First-principles data

Formula & Symmetry & Case & Theory & Calculated smallest direct gap [eV] \\
\hline
In₅P₄As & I-4, No. 82 & - & GGA-PBE & 0.274 \\
ScGaO3 & P63/mmc & +2% biaxial strain in the (0001) plane & GGA-PBEsol & 2.995 \\
CdGeO₃ & R-3c, No. 167 & +2% (0001) biaxial strain & HSE06@PBE & 2.355 \\
SnGeSeTe & - & sheet, uniaxial strain ε_yy = -1.6%, y in-plane and ⊥ shortest lattice vector & HSE06@PBE & 0.956 \\